Calculated properties

formula  symmetry  case  method  remark  result
pristine hexagonal La₂O₃(0001)  -  Cl atom (in Cl3Si; bonded to Si, and to La of the surface; one of 3 alike) of reacted SiCl4 (split into Cl3Si (on La and O) and Cl (on La)), coverage 0.83 per nm²  r2SCAN ΔSCF on r2SCAN+rVV10 geometries  not checked against measurements; other products may be lower; a little less sure, as it converged slowly  Cl 2p3/2 XPS chemical shift referenced to the Cl atom bonded to Si in the free SiCl₄ molecule -1.39 eV; final-state effect on the Cl 2p3/2 core-electron binding energy shift from Cl bonded to Si in gaseous SiCl₄ -1.06 eV
Al_Hf in the a-HfO₂/a-SiO₂ stack between TiN(001) contacts with 1.7 excess O per nm²  -  5.8 Å from the electrode's outer plane at interface 1 (with the amorphous HfO2), in the amorphous HfO2, at a site bonded to 7 O, 8.6×10¹³ per cm²  r²SCAN  one site in one model; includes a wider rearrangement of the stack; not checked against measurements  E_f at the electrode Fermi level, relative to fcc Al and hcp Hf 1.28 eV
Si–N bond cleavage in the silicon nitride cluster model Si(NH₂)F₂-N(SiH₃)₂ by F⁻ with NH₄⁺ in aqueous solution  -  3 further explicit waters, etchant at 1 mol/L, its parts already together, associative path  ωB97M-V/SMD//B3LYP-D4  this method missed its lab check; the vibrations don't confirm a saddle  electronic energy of the first transition state (Si-F bond formation) relative to the separated reactants -30.3 kJ mol⁻¹
amorphous oxide with a metal composition of In:Ga:Zn = 5:1:3  -  Zn atom (bonded to 4 O; 3.36 Å from the defect) at interstitial H (charge -1; as H on metal; nearest metals In at 1.8 Å, In at 2.0 Å, Zn at 2.5 Å, Zn at 2.7 Å and In at 2.9 Å)  r²SCAN  not checked against measurements; a learned potential made the glass; usually not the lowest form at this charge; without the cell's charged background, about 0.2 eV higher per unit of positive charge; with the core hole its sign may differ  initial-state chemical shift of the Zn 1s binding energy from its mean in the defect-free film -0.26 eV; ΔEB(Zn 1s, initial state) with respect to the same site in the defect-free cell -0.16 eV
amorphous In-Ga-Zn oxide (In:Ga:Zn = 4:1:1)  -  O atom (of a hydroxyl; neighbours Ga at 1.98 Å (which has 4 O), Zn at 2.05 Å (4 O), In at 2.23 Å (6 O); H at 1.023 Å; 1.02 Å from the defect) at interstitial H (charge +1; as a hydroxyl; nearest metals Zn at 2.4 Å, Ga at 2.5 Å, In at 2.6 Å, In at 2.8 Å and In at 2.9 Å), 1 eV broadening, energy scale calibrated to ZnO's measured peak  LAK with a full core hole on r2SCAN geometries  such values missed their lab check; a learned potential made the glass  O K-edge XANES onset energy at σ = 0.25 Mb 533.90 eV; intensity-weighted mean energy of the O K-edge absorption (528–548 eV) 539.64 eV; O K-edge XANES peak energy (peak 1 of 3) 536.0 eV; O K-edge photoabsorption peak location (no. 2 of 3) 537.9 eV; photon energy at the 3rd of 3 O K-edge absorption maxima 539.6 eV
Ru  Fm-3m  under a constant hydrostatic pressure of 4 GPa, in tension along [111], other stresses relaxed, stress and strain counted from the hydrostatic state  r²SCAN  past the first instability in r2SCAN  ε_trans (⊥ load, ⊥ [11̄0]) at ε_axial = +5% -0.8 %; ε_trans (⊥ load, ⊥ [11̄0]) at ε_axial = +7.5% -1.1 %; ε_trans (⊥ load, ⊥ [11̄0]) at ε_axial = +10% -1.5 %; ε_trans (⊥ load, ⊥ [11̄0]) at ε_axial = +12.5% -1.8 %; ε_trans (⊥ load, ⊥ [11̄0]) at ε_axial = +15% -2.1 %; ε_trans (⊥ load, ⊥ [11̄0]) at ε_axial = +17.5% -2.4 %
hydroxylated α-cristobalite SiO₂(101) (single silanols, 4.9 OH/nm²)  -  band of the O-H stretch of weakly hydrogen-bonded OH bonded to Si (the higher in wavenumber of 2 such; 2 modes per cell) at the reacting site before the step O-H* + HfCp2Me2 → O-Hf(C5H5)2Me* + CH4, 1.6 nm² cell  GGA-PBEsol  not checked against measurements  IR intensity per cell from the dynamic dipole normal to the surface 2.9 km/mol
dangling bond on a Ga atom bonded to three N, with S added, near the interface of SiO₂ on the polar orientations of GaN  -  0.7 Å into the GaN from interface 1, the Ga face, (0001), of GaN against SiO2  HSE  one site in one model; the passivant doesn't stay bonded at the defect; the defect moves or rebonds away from this site; its rebonding leaves an atom further out short of a bond; its depth differs with its charge  total spin magnetization in charge state +5 0.00 μ_B; shortest bond length of the S atom, to O, charge state +5 1.520 angstrom; IAO partial charge on S (charge state +5) 1.72 e
AlN(0001), with OH on three in four of the top Al atoms and H2O on the rest, after adsorbing 8.0 HF per nm²  -  1.00 nm² cell  r2SCAN+rVV10  a rebuilt layer, which a real surface needn't reach; the polar slab has an unscreened field; the starting surface has a lower form  mean atoms-in-molecules (AIM) charge by Bader partitioning for added H with N coordination number 1 0.38 e; d(H-N), mean for added H bonded to 1 N 1.020 angstrom
HF₂⁻ attack, with NH₄⁺, on the Si-Si bond of SiF₂-Si in water, at an edge site of a ten-atom Si cluster capped with H that models a Si(100) surface  -  3 further explicit waters, etchant at 1 mol/L, its parts already together, associative path  r2SCAN-D4/SMD//B3LYP-D4  this method missed its lab check  ΔGRC relative to isolated reactants (T = 25 °C) 21.5 kJ mol⁻¹; activation free energy from the separated reactants to the first transition state (Si–F bond formation) at 25 °C 28.2 kJ mol⁻¹; ΔG for forming the first intermediate, an adduct, from the separate reactants at 25 °C 7.2 kJ mol⁻¹; ΔG of the second intermediate vs. separated reactants (bond broken, new group bound to the center, 25 °C) 36.8 kJ mol⁻¹; G(TS3) − ΣG(isolated reactants) for Si–O bond making with H transfer at 25 °C 38.6 kJ mol⁻¹; ΔG(separated reactants → product complex) at 25 °C -110.4 kJ mol⁻¹
B4 zinc(II) oxide  -  Ga–N defect pair (Ga_{Zn}–N_{O}), in its lowest form at each charge  DD-r2SCAN  not checked against measurements  lowest principal elastic dipole moment at charge 0 (positive sign: defect expands the lattice) -0.5 eV; middle principal value of the elastic dipole tensor Pij at q = 0 (positive = expands the crystal) -0.3 eV; maximum eigenvalue of the elastic dipole tensor Pij for q = 0 (positive = expansive) -0.2 eV
the gas-phase protolysis MoH2(EtCp)2 + HI → MoH2(EtCp)I + EtCpH  -  EtCpH: 1-ethylcyclopentadiene  transition-state theory with Eckart tunneling on r2SCAN-D4//ωB97X-D3(BJ)  the same calculation in ωB97M-V missed its lab check on rates  log₁₀ of the rate coefficient in cm³ molecule⁻¹ s⁻¹ at 100 °C in the high-pressure limit -36.4; log₁₀ of the rate coefficient in cm³ molecule⁻¹ s⁻¹ at 200 °C in the high-pressure limit -31.6; log₁₀ of the rate coefficient in cm³ molecule⁻¹ s⁻¹ at 300 °C in the high-pressure limit -28.5; log₁₀ of the rate coefficient in cm³ molecule⁻¹ s⁻¹ at 400 °C in the high-pressure limit -26.2